DFT results

## potassium lutetium iron oxide KLu2FeO6 (R-3)
rev-vdW-DF2+U results
largest spin moment on one atom: 3.074 μB

## barium zinc copper oxide Ba4ZnCuO6 (C2/m)
HSE06 results
volume: 17.3 Å³/atom